AgFe2Mo3O12 (P-1) by r2SCAN+U -> elastic constant (C11) 128 GPa, elastic constant (C12) 29.1 GPa, elastic constant (C13) 31.9 GPa, elastic constant (C22) 139 GPa, elastic constant (C23) 20.5 GPa, elastic constant (C33) 80.0 GPa
CoB2O4 (C2/c, monoclinic) by r2SCAN+U -> mean Bader basin volume (Co) 9.0 Å³, mean Bader basin volume (B) 1.2 Å³, mean Bader basin volume (O) 11.0 Å³
K3MnO3 (P21/c) by r2SCAN+U -> bulk modulus 42 GPa
CsAg2PS4 (I222, orthorhombic) by r2SCAN+rVV10 -> nearest neighbours (P–S) 2.06 Å, nearest neighbours (Ag–S) 2.44 Å, nearest neighbours (Cs–S) 3.41 Å
K2PdC2 (P-3m1) by DFT-r2SCAN -> mean Bader basin volume (K) 23.4 Å³, mean Bader basin volume (Pd) 35.3 Å³, mean Bader basin volume (C) 18.3 Å³
ZrTiZn (P4/nmm, tetragonal) by DFT-r2SCAN -> volume 18.1 Å³ per atom
Zr (R-3m, rhombohedral) by DFT-r2SCAN -> mean Bader basin volume (Zr) 23.5 Å³
CsCdH (Cmcm, orthorhombic) by r2SCAN+rVV10 -> colour CIELAB (L*) 64, colour CIELAB (a*) -3, colour CIELAB (b*) 19, colour CIELAB (C*) 19
La4CoSnBi (Cmcm, orthorhombic) by DFT-r2SCAN -> net magnetic moment 0.00 μB per atom
Mg6In5Bi (Cmmm) by DFT-r2SCAN -> colour CIELAB (L*) 91, colour CIELAB (a*) -1, colour CIELAB (b*) -1, colour CIELAB (C*) 2
Ca3MgO (Pm-3m, cubic) by DFT-r2SCAN -> electrons per atom (filled shells, O 2p) 5.5, band centre from the Fermi level (filled shells, O 2p) -4.58 eV
Cu2Mn3V(PO4)6 (P1, triclinic) by r2SCAN+U -> distance to the next valence band of its spin 0.26 eV, distance to the valence top of the other spin 0.17 eV